Pb2Sn2S3Se (R3m) | DFT (PBEsol) | volume 25.2 Å3/atom
AlB2-type ScZn₂ | DFT (r2SCAN) | volume 17.1 Å3/atom